DFT results

When TaO (tantalum oxide) [Fm-3m] is calculated with r2SCAN (remark: without LO-TO splitting), the highest zone-center phonon frequency is 203 cm⁻¹.
When LiAgGa2S4 (lithium silver gallium sulfide) [I-4] is calculated with PBEsol (remark: without LO-TO splitting), the highest zone-center phonon frequency is 369 cm⁻¹.
When CuSi (copper silicide) [Immm] (at 10 GPa) is calculated with PBEsol (remark: without LO-TO splitting), the highest zone-center phonon frequency is 480 cm⁻¹.
We ran EAM (force field) on TiCu2Al [Fm-3m] (+1.5% uniaxial strain along [110]) (remark: without LO-TO splitting) and found that its highest zone-center phonon frequency is 261 cm⁻¹.
We ran PBEsol on TaNb2N3 [Imm2] (remark: without LO-TO splitting) and found that its highest zone-center phonon frequency is 594 cm⁻¹.
When ordered Ba0.8Ca0.2Te [I4/mmm] (+1.6% biaxial strain in the (110) plane) is calculated with PET-OMat-S (machine-learned potential) (remark: without LO-TO splitting), the highest zone-center phonon frequency is 148 cm⁻¹.
When Mo3S2SeTe3 [Cm] (at 6 GPa) is calculated with r²SCAN+D3(BJ) (remark: without LO-TO splitting), the highest zone-center phonon frequency is 421 cm⁻¹.
We ran HSE06 on CdAl2SiN4 [I-42m] (at 10 GPa) (remark: without LO-TO splitting) and found that its highest zone-center phonon frequency is 897 cm⁻¹.